{"formula": "Sr2V3O9", "sg": "Cc", "xc": "Meep, on r²SCAN with the gap of HSE06", "ER of the wire-grid polarizer (WGP) at 365 nm [dB]": 0.1, "WGP transmission T (λ = 365 nm) [%]": 96}